Compound; Symmetry; System; Functional; IP [eV]
InAl2Sb3; No. 9; (0 1 0) surface plane, 6.7 Å slab; WC; 4.80
K2SrCd2O4; No. 12; (0 1 0) surface plane, 3.7 Å slab; DFT (r2SCAN); 3.32
Hf2ZrSn2S10; Cm; sheet, 2 layers; HSE06+D3(BJ); 7.23
Cs2CdAsH; P21/m; (010) surface, 6.7 Å film; DFT (r2SCAN); 2.29